aqueous reaction S(O)2(OH)(OOH) + H15FOSi10 (SMILES O[Si]1(F)[SiH]2[SiH2][SiH]3[SiH2][SiH]([SiH2]2)[SiH2][SiH]1[SiH2]3) → H2SO4 + H15FO2Si10 (SMILES O[Si]1(F)O[SiH]2[SiH2][SiH]3[SiH2][SiH]([SiH2]2)[SiH2][SiH]1[SiH2]3), undissociated molecules at 1 mol/L in pure water, no explicit solvent by r2SCAN-D4/SMD//B3LYP-D4 (remark: checked against only a few measurements) => ΔG of reaction (25 °C) -522.8 kJ mol⁻¹
a-InGaO (In:Ga = 1:2), In atom (neighbours O at 2.09, 2.12, 2.13, 2.26, 2.35 and 2.62 Å; nearest metal Ga at 3.10 Å; 5.3 Å from the defect) at an O vacancy (charge +1; the missing O was bonded to 1 In and 2 Ga; nearest metals Ga at 2.0 Å, In at 2.0 Å, Ga at 2.5 Å, Ga at 3.0 Å and Ga at 3.4 Å) by r²SCAN (remark: not checked against measurements; a learned potential made the glass; this method's Ga and In couplings were 30 to 70% too small in two measured radicals; the isotropic part lacks core polarization; this form is never the stable one in HSE06) => isotropic ¹¹⁵In HFCC 93.6 MHz, smallest-magnitude principal value of the ¹¹⁵In hyperfine tensor 92.4 MHz, A_mid(¹¹⁵In) (hyperfine principal value of intermediate magnitude) 92.6 MHz, principal value of A(¹¹⁵In) with the largest magnitude 95.9 MHz
RuCp2 adsorbed on diamond(111), with one H on each top C atom, coverage 1.14 per nm², intact by rev-vdW-DF2//r2SCAN+rVV10 (remark: not checked against measurements) => adsorption energy E_ads (negative = exothermic) -0.40 eV
amorphous In-Ga-Zn oxide (In:Ga:Zn = 2:1:3), Zn atom (bonded to 4 O; 3.27 Å from the defect) at an O vacancy (charge 0; the missing O was bonded to 3 In and 1 Zn; nearest metals In at 1.9 Å, Zn at 2.3 Å, In at 2.4 Å, In at 2.5 Å and Zn at 2.8 Å) by LAK on r2SCAN geometries (remark: such values missed their lab check; a learned potential made the glass; it may ionize in a larger cell; the sign means little, as η is near 1) => ⁶⁷Zn NMR quadrupolar coupling parameter C_Q 25.0 MHz
gaseous B(NMe2), name: (dimethylamido)boron by G0W0@ωB97X-D3(BJ)//ωB97X-D3(BJ) => vertical ionization energy from occupied level 7 (counted from the HOMO, degenerate levels as one) 17.9 eV
zincblende gallium phosphide [F-43m, cubic], substitutional Cr impurity at the Ga site (Cr_Ga), in its lowest form at each charge by DD-r2SCAN (remark: not checked against measurements) => defect relaxation volume in charge state +1 at E_F = E_VBM 0.2 Å3, relaxation volume of the defect with charge +1, electron chemical potential at the CBM -2.6 Å3, strain derivative of the defect formation energy, dE_f/dε, for biaxial tension in the (001) plane, q = +1, E_F at the VBM -2 meV/%, linear coefficient of E_f(ε) for uniaxial stress in the [110] direction, ε > 0 in tension, charge state +1, ε_F at the VBM -1 meV/%
a-GaZnO (Ga:Zn = 1:5), Zn atom (bonded to 4 O; 3.29 Å from the defect) at interstitial H (charge -1; as a hydroxyl; nearest metals Zn at 2.5 Å, Zn at 2.6 Å, Zn at 2.7 Å, Zn at 2.8 Å and Zn at 2.9 Å) by LAK on r2SCAN geometries (remark: such values missed their lab check; a learned potential made the glass; metals trap two of the electrons, and in HSE06 such forms are almost never as stable as charge +1; includes a lasting rearrangement of the glass) => ⁶⁷Zn NMR quadrupolar coupling parameter C_Q -15.8 MHz
SrF2 in its bulk form [Fm-3m], etch reaction SrF2(s) + 2 HI(g) → SrI2(g) + 2 HF(g) by RPBE//r2SCAN+rVV10 (remark: only r2SCAN+rVV10 has a lab check's verdict) => ΔE_overall per atom removed 2.69 eV
Ga:Hf0.25Zr0.75O2 in the antipolar Pbca phase, 6.25 cation% Ga, with compensating V_O on 1.56% of O sites, stress-free, one quasi-random Zr23Hf7Ga2O63 cell by r2SCAN+rVV10 (remark: not checked against measurements) => min(a_pc, b_pc, c_pc) 5.014 Å, pseudocubic lattice parameter b_pc, with a_pc ≤ b_pc ≤ c_pc 5.075 Å, longest pseudocubic lattice constant 5.229 Å
a-InZnO (In:Zn = 1:5), Zn atom (neighbours O at 1.94, 1.95 and 1.95 Å; H at 1.65 Å; nearest metal Zn at 2.85 Å; 1.65 Å from the defect) at an O vacancy holding two H (charge 0; as two H on metals; the missing O was bonded to 2 In and 2 Zn; nearest metals Zn at 2.1 Å, Zn at 2.1 Å, In at 2.2 Å, In at 2.8 Å and Zn at 3.2 Å) by r2SCAN ΔSCF (remark: not checked against measurements; a learned potential made the glass) => Zn 2p XPS binding energy shift vs. the mean over Zn atoms in the defect-free film -0.08 eV
anatase titanium dioxide, Ar interstitial (Ar_i), in the lowest form on its migration path by HSE06 (remark: a rival form or path lies close; not checked against measurements) => relaxation volume in charge state 0 10.9 Å3
chlorine-passivated Si0.5Ge0.5(100)-2×1 surface with a single Cl bonded to every dimer atom, etch step (*Si)GeCl3 + *Si-Cl → *Si-*Si + GeCl4(g), where the two that stay were already bonded before the step (GeCl4 leaving, with a neighbour's Cl; once the site has reacted with 2 HCl), at the Ge that starts bonded to Cl at 2.15, Cl at 2.15, Cl at 2.15 and Si at 2.43 Å, whose 2.43 Å bond breaks, 1.22 nm² cell by transition-state theory on RPBE//r2SCAN+rVV10 (remark: r2SCAN+rVV10 missed its lab check on barriers; includes the strain of a crowded layer; one random arrangement of the alloy) => log10(k/s⁻¹) for barrier crossing at 25 °C 1.2, log10(k/s⁻¹) for barrier crossing at 250 °C 6.7, log10(k/s⁻¹) for barrier crossing at 600 °C 9.7
a-InZnO (In:Zn = 1:3), O atom (bonded to 1 In and 4 Zn at 2.02 to 2.19 Å), defect-free, quenched sample 5 by r²SCAN (remark: such values missed their lab check; a learned potential made the glass) => nuclear quadrupole coupling constant C_Q of ¹⁷O -3.02 MHz, η_Q 0.24
trigonal Ni2Al3 [P-3m1, trigonal], Ar at a vacancy trap on the Ni sublattice, Ar next to 6 Al and 1 Ni, host Al displaced off the lattice sites by r²SCAN => Ar Bader charge -0.23 e, QTAIM atomic basin volume of Ar 19.2 Å3
pristine Cu2O (111) facet, C atom (in C2H5; bonded to 2 H and C, and to O of the surface) of reacted AlEt3 (split into C4H10Al (on Cu and O) and C2H5O (with O from the slab, with no bond to the surface)), coverage 0.81 per nm² by HSE06 ΔSCF on r2SCAN+rVV10 geometries (remark: not checked against measurements; another termination may be more stable; the surface is metastable, as it has a lower form; other products may be lower; less sure, as electrons probably drifted into a level that the hole pulls down) => core-level shift (CLS) of C 1s relative to carbon bonded to 2 H, one C and one Al in the free AlEt3 molecule 2.43 eV
h-BN [P63/mmc], Be on B's site next to Be on B's site, at the measured lattice, charge -1, spin 1/2, about C2 symmetry, nucleus: B with 3 N at 1.41 to 1.44 Å, 1.41 Å from the atom with the most spin by HSE06 (remark: in a test radical the isotropic part was over 25% off the all-electron value) => smallest-magnitude principal value of the ¹¹B hyperfine tensor -17.2 MHz, intermediate-magnitude principal value of the ¹¹B hyperfine tensor -26.9 MHz, principal ¹¹B hyperfine coupling constant with the largest absolute value -27.8 MHz, core spin-polarisation contribution to the ¹¹B Fermi contact term 1.69 MHz